| compound | system | functional | remark | ⁷¹Ga quadrupole coupling constant (C_Q) [MHz] |
|---|---|---|---|---|
| non-crystalline InGaZnO4 formed by cooling at 3 kelvin per picosecond | Ga atom (bonded to 4 O; 3.84 Å from the defect) at an O vacancy holding one H (charge +1; as H on metal; the missing O was bonded to 1 In, 1 Ga and 2 Zn; nearest metals Zn at 1.8 Å, In at 2.2 Å, Zn at 2.3 Å, Zn at 3.0 Å and Ga at 3.1 Å) | LAK on r²SCAN geometries | such values missed their lab check; a learned potential made the glass | 7.4 |
| amorphous Ga2O3 | Ga atom (bonded to 5 O; 2.40 Å from the defect) at an O vacancy holding one H (charge +1; as H on metal; the missing O was bonded to 3 Ga; nearest metals Ga at 1.8 Å, Ga at 1.9 Å, Ga at 2.4 Å, Ga at 3.3 Å and Ga at 3.6 Å) | LAK on r²SCAN geometries | such values missed their lab check; a learned potential made the glass | 7.2 |
| amorphous In-Ga-Zn-O (In:Ga:Zn = 1:3:2) | Ga atom (bonded to 4 O at 1.84 to 1.87 Å), melt-quench model no. 3, without defects | LAK on r²SCAN geometries | such values missed their lab check; a learned potential made the glass; the sign means little, as η is near 1 | -7.7 |